First-principles data

Within HSE06 on r2SCAN geometries, slip by 1/6[11-2] on the (111) plane in ZnTe [F-43m] (glide set, free-hole concentration of 10×10²⁰ cm⁻³) (remark: not checked against measurements) is found to have a γ_usf with in-plane atomic positions held fixed and relaxation along the plane normal of 485 mJ/m² and a generalized stacking fault energy (GSFE) at the end of the slip path, relaxed only normal to the fault plane of 13.6 mJ/m².

Within r2SCAN meta-GGA, slip by 1/6[11-2] on the (111) plane in Ge [Fd-3m] (slip between the narrowly spaced planes (glide set), 10×10²⁰ conduction electrons per cubic centimetre) (remark: not checked against measurements) is found to have a γ_usf with in-plane atomic positions held fixed and relaxation along the plane normal of 1687 mJ/m², a fraction of the full slip at which the generalized stacking fault energy peaks, relaxed only along the normal of 0.5, an ideal shear strength (atoms relaxed only normal to the slip plane) of 23.86 GPa and a generalized stacking fault energy (GSFE) at the end of the slip path, relaxed only normal to the fault plane of 66.5 mJ/m².

Slip on (001) with slip vector [100] in CoSi2 [Fm-3m] (interlayer gap 1.30 Å at the cut, equibiaxial tensile strain of 2% within the slip plane) was studied in RPBE on r2SCAN geometries (remark: not checked against measurements), where its γ_usf with in-plane atomic positions held fixed and relaxation along the plane normal equals 1620 mJ/m².

Within LDA on r2SCAN geometries, slip by 1/3[2-1-10] on the (0001) plane in BeO [P63mc] (shuffle set) (remark: not checked against measurements) is found to have a γ_usf with in-plane atomic positions held fixed and relaxation along the plane normal of 2868 mJ/m².